With DFT-r2SCAN, we obtain for tetragonal MnYPO (P4/nmm) a net magnetic moment μ of 0.0 μB/atom.
With DFT-r2SCAN, we obtain for rhombohedral ZrSbO3F3 (R3) a net magnetic moment μ of 0.0 μB/atom.